First-principles data

Zr2NbV2Re (space group C2/m), +3% biaxial strain in the (010) plane by PBEsol → electronic DOS in a window of about ±0.2 eV centered on the Fermi energy 1.163 states/eV per atom, E(ε) − E(0) 20.53 meV atom⁻¹, direction-averaged in-plane stress σip (positive for tension) 6.080 GPa
rock-salt NbC (space group Fm-3m, no. 225), +1.6% biaxial (001) strain at constant perpendicular cell length by MEAM (force field) (remark: without LO-TO splitting) → highest optical phonon frequency at Γ 540 cm⁻¹; vs experiment: unstrained NbC (Fm-3m): zone-centre TO phonon 17 THz (zone-centre optical mode, TO and LO not distinguished)
HfTiN (hafnium titanium nitride) (space group Pmn21, no. 31), +2.4% [010] uniaxial strain by MACE-MPA-0 (machine-learned potential) → mean atomic volume 14 Å^3/atom
Ta2O5 (space group Pbam) by HSE06@PBE → theoretical band gap 4.8 eV; vs experiment: Ta2O5 (phase not stated): band gap 4.0 eV